{"compound": "nickel disilicide (NiSi₂)", "system": "{100}-microfaceted close-packed step (A step) on the (111) surface, fluorite structure, unreconstructed, terrace ending in a whole Si-Ni-Si layer, one layer high, from the vicinal (223) surface with terraces 15.4 Å wide, lowest-energy edge termination in PBEsol at midway chemical potentials, whose least coordinated atom is Si with 5 neighbours, stoichiometric", "method": "RPBE on rescaled PBEsol geometries", "remark": "such dipoles came out smaller than the few measured ones", "step dipole moment per repeat unit (positive when it reduces the work function) [D]": -0.248}
{"compound": "nickel monoaluminide (NiAl)", "space_group": "No. 221", "system": "[010]-oriented step edge on the aluminum-terminated (100) face, unreconstructed, one layer high, from the vicinal (201) surface with terraces 5.7 Å wide, lowest-energy edge termination in PBEsol at midway chemical potentials, whose least coordinated atom is Al with 8 neighbours, with 0.5 fewer Al atoms per period than the crystal and its terraces would have", "method": "PBEsol", "remark": "such dipoles came out smaller than the few measured ones", "step dipole moment per repeat unit (positive when it reduces the work function) [D]": -0.164}
{"compound": "TiN", "space_group": "Fm-3m", "system": "open step along [11-2] on the N-ended (111) surface, unreconstructed, one layer high, from the vicinal (153) surface with terraces 4.5 Å wide, second lowest-energy edge termination in PBEsol at midway chemical potentials, whose least coordinated atom is N with 2 neighbours, stoichiometric", "method": "RPBE on rescaled PBEsol geometries", "remark": "such dipoles came out smaller than the few measured ones", "step dipole moment per repeat unit (positive when it reduces the work function) [D]": 0.797}
{"compound": "iridium (Ir)", "space_group": "No. 225", "system": "[011]-oriented step edge on the (100) face, unreconstructed, one layer high, from the vicinal (7 -1 1) surface with terraces 9.5 Å wide", "method": "RPBE on rescaled PBEsol geometries", "remark": "such dipoles came out smaller than the few measured ones", "step dipole moment per repeat unit (positive when it reduces the work function) [D]": 0.118}
{"compound": "moly disilicide (MoSi₂)", "system": "[001]-oriented step edge on the (110) face, C11b structure, unreconstructed, one layer high, from the vicinal (310) surface with terraces 4.5 Å wide", "method": "r²SCAN+rVV10 on rescaled PBEsol geometries", "remark": "such dipoles came out smaller than the few measured ones", "step dipole moment per repeat unit (positive when it reduces the work function) [D]": -0.499}
{"compound": "elemental rhodium (Rh)", "space_group": "No. 225", "system": "type-B ledge (close-packed, with a triangular microfacet as its riser) on the (111)-oriented surface, unreconstructed, one layer high, from the vicinal (331) surface with terraces 5.4 Å wide", "method": "LDA on rescaled PBEsol geometries", "remark": "such dipoles came out smaller than the few measured ones", "step dipole moment per repeat unit (positive when it reduces the work function) [D]": 0.167}
{"compound": "molybdenum (Mo)", "space_group": "No. 229", "system": "[11̄0]-oriented step edge on the (110) face, unreconstructed, one layer high, from the vicinal (5 5 -2) surface with terraces 7.8 Å wide", "method": "LDA on rescaled PBEsol geometries", "remark": "such dipoles came out smaller than the few measured ones", "step dipole moment per repeat unit (positive when it reduces the work function) [D]": 0.401}
{"compound": "copper (Cu)", "space_group": "No. 225", "system": "[11̄2]-oriented step edge on the (110) face, unreconstructed, one layer high, from the vicinal (7 5 -1) surface with terraces 6.2 Å wide", "method": "RPBE on rescaled PBEsol geometries", "remark": "rough, as it depends on the slab's thickness; such dipoles came out smaller than the few measured ones", "step dipole moment per repeat unit (positive when it reduces the work function) [D]": 0.021}